Simulation summary

## BeCl$_{2}$ (I-42d, No. 122)
r²SCAN+rVV10 results
formation energy: -1.70 eV/atom
experimental value: BeCl2 (α', Ibam): formation enthalpy -489.9 kJ/mol (298 K)

## CdSb$_{3}$Zn$_{2}$ (P2$_{1}$/c, No. 14)
r2SCAN results
formation energy: -0.07 eV/atom

## Hf2Bi (I4/mmm)
r²SCAN+rVV10 results
formation energy: -0.16 eV/atom

## La3Ru8B6 (Fmmm)
r2SCAN results
formation energy: -0.48 eV/atom